Calculated properties

According to TASK on r2SCAN geometries, cubic SiC (3C, F-43m) with 6.25% of the carbon atoms replaced by indium (3.0×10²¹ cm⁻³) (periodic neutral impurities, r2SCAN lattice of the undoped host, spin-orbit coupling neglected) (remark: not checked against measurements; the valence band edge is ill-defined) has a valence band edge shift due to doping (lowest split component) of -0.574 eV, a share of the valence-band-edge spectral weight in the lowest split level of 67 %, a shift of the second-lowest VBM sublevel (doped − undoped) of 2.070 eV and a spectral weight of the second-lowest sublevel of the split valence band edge of 24 %.
At the r2SCAN level, β-Ga2O3 (C2/m) with Br on 2.78% of the O sites (1.6×10²¹ cm⁻³) (periodic array of neutral dopants, site beside 3 Ga (1 of them tetrahedral), at the undoped r2SCAN lattice, no spin-orbit coupling) (remark: not checked against measurements; forms that distort the whole host were lower) shows a valence band edge shift due to doping (lowest split component) of -0.266 eV, a share of the valence-band-edge spectral weight in the lowest split level of 16 %, a shift of the second-lowest VBM sublevel (doped − undoped) of -0.012 eV, a spectral weight of the second-lowest sublevel of the split valence band edge of 8 %, a shift on doping of the third-lowest level into which the valence band edge splits of 0.112 eV and a spectral weight of the third-lowest level into which the valence band edge splits of 67 %.
According to LAK on r2SCAN geometries, GaN (space group P6_3mc) doped with 9.2×10²⁰ cm⁻³ of Zn replacing 2.08% of the Ga atoms (periodic neutral impurities, r2SCAN lattice of the undoped host, spin-orbit coupling neglected) (remark: not checked against measurements) has a valence band edge shift due to doping (lowest split component) of -0.349 eV, a share of the valence-band-edge spectral weight in the lowest split level of 11 %, a shift of the second-lowest VBM sublevel (doped − undoped) of 0.116 eV and a spectral weight of the second-lowest sublevel of the split valence band edge of 87 %.
According to HSE06 on r2SCAN geometries, N-doped Si (Fd-3m, 9.2×10²⁰ cm⁻³, 1.85 at.% substitutional N) (ordered doping, neutral 3m-symmetry centers, lattice parameters constrained to undoped r2SCAN values, excluding spin-orbit coupling) (remark: not checked against measurements; another form is close in energy, and other methods may prefer it) has a doping-induced energy shift of the lowest VBM sublevel, minority spin of -0.049 eV, a minority-spin spectral weight of the lowest level of the split valence band edge of 61 %, a ΔE_VBM (doped − undoped, 2nd-lowest sublevel, minority spin) of 0.017 eV and a spectral weight of the second-lowest VBM-derived level (minority spin) of 28 %.
According to r2SCAN, ZnO (P63mc) with Zr on 1.39% of the Zn sites (5.9×10²⁰ cm⁻³) (periodic array of neutral dopants, at the undoped r2SCAN lattice, no spin-orbit coupling) (remark: not checked against measurements) has a valence band edge shift due to doping (lowest split component) of -0.297 eV, a share of the valence-band-edge spectral weight in the lowest split level of 17 %, a shift of the second-lowest VBM sublevel (doped − undoped) of 0.055 eV and a spectral weight of the second-lowest sublevel of the split valence band edge of 75 %.
According to LAK on r2SCAN geometries, Tl-doped Si (Fd-3m, 7.7×10²⁰ cm⁻³, 1.56 at.% substitutional Tl) (periodic neutral impurities, r2SCAN lattice of the undoped host, spin-orbit coupling neglected) (remark: not checked against measurements) has a valence band edge shift due to doping (lowest split component) of -0.562 eV, a share of the valence-band-edge spectral weight in the lowest split level of 23 %, a shift of the second-lowest VBM sublevel (doped − undoped) of 0.276 eV and a spectral weight of the second-lowest sublevel of the split valence band edge of 74 %.
According to r2SCAN, In-doped 4H-SiC (P6₃mc, 1.3×10²¹ cm⁻³, 2.78% of Si sites substituted) (neutral impurity under periodic boundary conditions, hexagonal-layer site surrounded by 4 C, site-symmetry group 3m, cell held at the undoped r2SCAN lattice, without spin-orbit coupling) (remark: not checked against measurements; another form is close in energy, and other methods may prefer it; its carriers are neither clearly free nor bound; the valence band edge is ill-defined) has a doping-induced energy shift of the lowest VBM sublevel, minority spin of -0.214 eV, a minority-spin spectral weight of the lowest level of the split valence band edge of 54 %, a ΔE_VBM (doped − undoped, 2nd-lowest sublevel, minority spin) of 0.387 eV and a spectral weight of the second-lowest VBM-derived level (minority spin) of 42 %.
According to r2SCAN, B-doped 4H-SiC (P6₃mc, 3.0×10²¹ cm⁻³, 6.25% of C sites substituted) (neutral impurity under periodic boundary conditions, cubic-like (k) site surrounded by 4 Si, site-symmetry group 3m, cell held at the undoped r2SCAN lattice, without spin-orbit coupling) (remark: not checked against measurements; another form is close in energy, and other methods may prefer it; its carriers are neither clearly free nor bound; the valence band edge is ill-defined) has a doping-induced energy shift of the lowest VBM sublevel, minority spin of -0.225 eV, a minority-spin spectral weight of the lowest level of the split valence band edge of 51 %, a ΔE_VBM (doped − undoped, 2nd-lowest sublevel, minority spin) of 0.873 eV and a spectral weight of the second-lowest VBM-derived level (minority spin) of 43 %.
According to HSE06 on r2SCAN+rVV10 geometries, 2H-WSe2 (P63/mmc) with 12.5% of the W atoms replaced by Ta (2.0×10²¹ cm⁻³) (layered crystal in bulk form, neutral dopant superlattice, r2SCAN+rVV10 cell parameters of the undoped host, SOC excluded) (remark: not checked against measurements) has a doping-induced energy shift of the lowest VBM sublevel, minority spin of -0.863 eV, a minority-spin spectral weight of the lowest level of the split valence band edge of 8 %, a ΔE_VBM (doped − undoped, 2nd-lowest sublevel, minority spin) of 0.349 eV and a spectral weight of the second-lowest VBM-derived level (minority spin) of 91 %.
At the r2SCAN level, Sb-doped 4H-SiC (P6₃mc, 1.3×10²¹ cm⁻³, 2.78% of C sites substituted) (neutral impurity under periodic boundary conditions, hexagonal-layer site surrounded by 4 Si, site-symmetry group 3m, cell held at the undoped r2SCAN lattice, without spin-orbit coupling) (remark: not checked against measurements; another form is close in energy, and other methods may prefer it; the valence band edge is ill-defined) shows a valence band edge shift due to doping (lowest split component) of -0.262 eV, a share of the valence-band-edge spectral weight in the lowest split level of 60 %, a shift of the second-lowest VBM sublevel (doped − undoped) of 0.638 eV and a spectral weight of the second-lowest sublevel of the split valence band edge of 34 %.
At the r2SCAN level, Ga-doped 4H-SiC (P6₃mc, 3.0×10²¹ cm⁻³, 6.25% of C sites substituted) (neutral impurity under periodic boundary conditions, hexagonal-layer site surrounded by 4 Si, site-symmetry group 3m, cell held at the undoped r2SCAN lattice, without spin-orbit coupling) (remark: not checked against measurements; another form is close in energy, and other methods may prefer it; the valence band edge is ill-defined) shows a doping-induced shift of the lowest level of the split valence band edge (majority spin) of -0.275 eV, a spectral weight, lowest split VBM level (majority spin) of 69 %, a doping-induced energy shift of the second-lowest VBM sublevel, majority spin of 2.342 eV and a share of the valence-band-edge spectral weight in its second-lowest split component (majority spin) of 20 %.
At the TASK on r2SCAN geometries level, ZnO (space group P63mc) doped with 2.6×10²¹ cm⁻³ H (6.25% of the O sublattice) (ordered doping, neutral 3m-symmetry centers, lattice parameters constrained to undoped r2SCAN values, excluding spin-orbit coupling) (remark: not checked against measurements; another form is close in energy, and other methods may prefer it) shows a valence band edge shift due to doping (lowest split component) of -0.576 eV, a share of the valence-band-edge spectral weight in the lowest split level of 7 %, a shift of the second-lowest VBM sublevel (doped − undoped) of -0.044 eV and a spectral weight of the second-lowest sublevel of the split valence band edge of 77 %.
At the LAK on r2SCAN+rVV10 geometries level, Se-site-doped 2H-MoSe2 (P63/mmc) with an atomic ratio P/(Se + P) of 1.56% (5.0×10²⁰ cm⁻³) (layered crystal in bulk form, neutral dopant superlattice, r2SCAN+rVV10 cell parameters of the undoped host, SOC excluded) (remark: not checked against measurements) shows a doping-induced energy shift of the lowest VBM sublevel, minority spin of -0.524 eV, a minority-spin spectral weight of the lowest level of the split valence band edge of 8 %, a ΔE_VBM (doped − undoped, 2nd-lowest sublevel, minority spin) of 0.095 eV and a spectral weight of the second-lowest VBM-derived level (minority spin) of 91 %.
At the r2SCAN level, In-doped SiGe (F-43m, 6.25% of Si sites substituted, 1.5×10²¹ cm⁻³) (ordered alloy supercell, periodic charge-neutral doping, pristine r2SCAN lattice constants, SOC not included) (remark: not checked against measurements) shows a valence band edge shift due to doping (lowest split component) of -0.943 eV, a share of the valence-band-edge spectral weight in the lowest split level of 11 %, a shift of the second-lowest VBM sublevel (doped − undoped) of 0.264 eV and a spectral weight of the second-lowest sublevel of the split valence band edge of 86 %.
According to HSE06 on r2SCAN geometries, Ga-doped 4H-SiC (P6₃mc, 1.3×10²¹ cm⁻³, 2.78% of C sites substituted) (neutral impurity under periodic boundary conditions, hexagonal-layer site surrounded by 4 Si, site-symmetry group 3m, cell held at the undoped r2SCAN lattice, without spin-orbit coupling) (remark: not checked against measurements; another form is close in energy, and other methods may prefer it; the valence band edge is ill-defined) has a doping-induced shift of the lowest level of the split valence band edge (majority spin) of -0.199 eV, a spectral weight, lowest split VBM level (majority spin) of 75 %, a doping-induced energy shift of the second-lowest VBM sublevel, majority spin of 1.290 eV and a share of the valence-band-edge spectral weight in its second-lowest split component (majority spin) of 19 %.
According to LAK on r2SCAN geometries, β-Ga2O3:Tl (C2/m) with [Tl] = 1.6×10²¹ cm⁻³ (4.17% of the Ga sites) (ordered array of neutral impurities, 6 nearest-neighbor O, pure host's r2SCAN lattice, local symmetry C_s, spin-orbit coupling neglected) (remark: not checked against measurements) has a valence band edge shift due to doping (lowest split component) of -0.169 eV, a share of the valence-band-edge spectral weight in the lowest split level of 13 %, a shift of the second-lowest VBM sublevel (doped − undoped) of 0.020 eV and a spectral weight of the second-lowest sublevel of the split valence band edge of 75 %.